With DFT (PBEsol), we obtain for Ag substituting for Cu (10-fold site) in YHfCu4 (P4/mmm) (6.25% Ag) an average DOS within approximately ±0.4 eV of the Fermi level of 0.399 states/eV per atom.
With vdW-DF-cx, we obtain for MoPtNi2 (I4/mmm, no. 139) an average DOS within approximately ±0.4 eV of the Fermi level of 0.868 states/eV per atom.
With BEEF-vdW, we obtain for Ti3MoGe8 (Pm, no. 6) an average DOS within approximately ±0.4 eV of the Fermi level of 0.522 states/eV per atom.
Calculations on Ba substituting for Mg (12-fold site) in Mg2Si (Pnma) (1 in 16) with r2SCAN+SOC yield an average DOS within approximately ±0.4 eV of the Fermi level of 0.246 states/eV per atom.
Calculations on a neutral Zr interstitial (Zr(i)) in Zr2Cu2Ga3 (P2_1/m, no. 11) (supercell of 28 atoms) with r2SCAN meta-GGA yield an average DOS within approximately ±0.4 eV of the Fermi level of 0.379 states/eV per atom.
With HSE12s, we obtain for Pt2Zn3Sn2 (P63/mmc) an average DOS within approximately ±0.4 eV of the Fermi level of 0.233 states/eV per atom.
Calculations on Ga at the Si position (GaSi) in YAuSi (P6_3/mmc, no. 194) (1-in-8 replacement) with HSE06 hybrid DFT yield an average DOS within approximately ±0.4 eV of the Fermi level of 0.298 states/eV per atom.
With r2SCAN meta-GGA, we obtain for a neutral Sc-on-Ga antisite (site 2 of 2) in Sc4PdGa3 (P4/mmm) (32-atom cell) an average DOS within approximately ±0.4 eV of the Fermi level of 0.680 states/eV per atom.
With DFT (PBEsol), we obtain for HfTa4Sb4 (I4/m, no. 87) an average DOS within approximately ±0.4 eV of the Fermi level of 0.462 states/eV per atom and an energy of mixing ΔE_mix (reference states: Hf5Sb4 and Ta5Sb4, both in space group I4/m) of 41.06 meV/atom.
With vdW-DF2, we obtain for Zr3Ti3NiSb2 (P31m, no. 157) an average DOS within approximately ±0.4 eV of the Fermi level of 1.055 states/eV per atom.
With DFT (PBEsol), we obtain for Sr at the Ba position (SrBa) in BaMgAu (P-6m2, no. 187) (1-in-8 replacement) an average DOS within approximately ±0.4 eV of the Fermi level of 0.720 states/eV per atom.
Calculations on Pb at the Ag position (PbAg) (next to 5 Ag and 7 Al) in Ag4Al5 (C2/m, no. 12) (1-in-12 replacement) with DFT (PBEsol) yield an average DOS within approximately ±0.4 eV of the Fermi level of 0.320 states/eV per atom.